Calculated properties

[PBE] TaMoS4 (P-3m1): density of states within about 0.4 eV of the Fermi level = 0.317 states/eV per atom
[PBEsol+D3(BJ)] AgCu11Al4 (P-4m2), at 6 GPa: density of states within about 0.4 eV of the Fermi level = 0.293 states/eV per atom
[r2SCAN] In10GaSn (C2), +1.2% biaxial strain in the (001) plane: density of states within about 0.4 eV of the Fermi level = 0.461 states/eV per atom
[PBEsol] ZrMoSi4 (#3), +1.6% biaxial strain in the (010) plane, other dimensions held: density of states within about 0.4 eV of the Fermi level = 0.294 states/eV per atom, energy relative to the unstrained cell = 8.993 meV/atom, mean in-plane stress, positive in tension = 6.059 GPa
[LDA] Hf5NbN6 (C2/m), +0.75% biaxial strain in the (001) plane: density of states within about 0.4 eV of the Fermi level = 0.300 states/eV per atom
[r2SCAN+rVV10] Ni7AuIn4 (#10), +1.5% shear strain between [100] and [010]: density of states within about 0.4 eV of the Fermi level = 0.668 states/eV per atom
[PBE+D3(BJ)] Ta2SSe3 (Pm) (remark: doubtful: the average over energy may be far from the value at the Fermi level itself, and can even change the other way): density of states within about 0.4 eV of the Fermi level = 0.614 states/eV per atom
[LAK] TaWN2 (#174), on the lattice of TaTiN2: density of states within about 0.4 eV of the Fermi level = 0.423 states/eV per atom
[PBEsol] Ag5NiSn2 (Pmmn), +1.6% biaxial strain in the (100) plane, other dimensions held: density of states within about 0.4 eV of the Fermi level = 0.401 states/eV per atom, energy relative to the unstrained cell = 5.935 meV/atom, mean in-plane stress, positive in tension = 3.366 GPa
[PBE] TaZrC (#156): density of states within about 0.4 eV of the Fermi level = 0.768 states/eV per atom
[LDA] Nb5MoN6 (P-6m2), -3% biaxial strain in the (0001) plane, other dimensions held: density of states within about 0.4 eV of the Fermi level = 0.256 states/eV per atom, energy relative to the unstrained cell = 55.44 meV/atom, mean in-plane stress, positive in tension = -30.64 GPa
[r2SCAN] LiMnVF6 (P42nm), -2.25% biaxial strain in the (110) plane: density of states within about 0.4 eV of the Fermi level = 0.379 states/eV per atom, spin polarisation near the Fermi level = 100 %, largest spin moment on one atom = 4.561 μB, energy relative to the unstrained cell = 7.789 meV/atom, mean in-plane stress, positive in tension = -4.592 GPa
[optB86b-vdW] SbB5P6 (#38): density of states within about 0.4 eV of the Fermi level = 0.283 states/eV per atom
[r2SCAN+rVV10] ordered ReS1.5Se0.5 (#6), on the lattice of W2S3Se: density of states within about 0.4 eV of the Fermi level = 0.379 states/eV per atom
[optB86b-vdW] HfNbV2O8 (#3), spins ferromagnetic: density of states within about 0.4 eV of the Fermi level = 0.448 states/eV per atom, spin polarisation near the Fermi level = 97.21 %, largest spin moment on one atom = 1.491 μB
[r2SCAN] Ti2VWSi8 (#21), -3% biaxial strain in the (001) plane, other dimensions held: density of states within about 0.4 eV of the Fermi level = 0.315 states/eV per atom, mean in-plane stress, positive in tension = -16.12 GPa
[r2SCAN+D3(BJ)-ATM] K3Ta2NbSe9 (#123): density of states within about 0.4 eV of the Fermi level = 0.366 states/eV per atom
[r2SCAN+rVV10] Zr2TiMoSe8 (#10): density of states within about 0.4 eV of the Fermi level = 0.423 states/eV per atom
[r2SCAN] ordered Zr1.5Ti1.5CN2 (#8), +1% uniaxial strain along [010]: density of states within about 0.4 eV of the Fermi level = 0.333 states/eV per atom, energy relative to the unstrained cell = 1.384 meV/atom, uniaxial stress, positive in tension = 4.162 GPa
[r2SCAN] ordered NiGe0.5Si0.5 (#11), +1% biaxial strain in the (001) plane: density of states within about 0.4 eV of the Fermi level = 0.261 states/eV per atom
[PBEsol] Si2CGe (#156): density of states within about 0.4 eV of the Fermi level = 0.230 states/eV per atom
[rev-vdW-DF2] AlBAs2 (#187): density of states within about 0.4 eV of the Fermi level = 0.352 states/eV per atom
[PBE] Ti3V3C2N4 (#12), +2.4% biaxial strain in the (001) plane, other dimensions held: density of states within about 0.4 eV of the Fermi level = 0.533 states/eV per atom, energy relative to the unstrained cell = 19.81 meV/atom, mean in-plane stress, positive in tension = 13.49 GPa
[PBE] β-brass (CuZn) (#221): density of states within about 0.4 eV of the Fermi level = 0.251 states/eV per atom